Calculated properties

With DD-RSH-CAM, we obtain for interstitial H in Sr2Ge3O8 (C2/m) a charge-state transition level (+1/−1) referenced to the VBM of 5.09 eV and a charge-state transition level (+1/−1) under the CBM of 1.38 eV.
Calculations on carbon on the oxygen site (C(O)) in rhombohedral Al₃O₃N (No. 166) with DFT-HSE06 (remark: further charges may be stable) yield a charge-state transition level (+4/+3) referenced to the VBM of 0.49 eV, a charge-state transition level (+4/+3) under the CBM of 5.36 eV, a charge-state transition level (+3/+2) referenced to the VBM of 0.94 eV, a charge-state transition level (+3/+2) under the CBM of 4.91 eV, a charge-state transition level (+2/+1) referenced to the VBM of 1.19 eV and a charge-state transition level (+2/+1) under the CBM of 4.66 eV.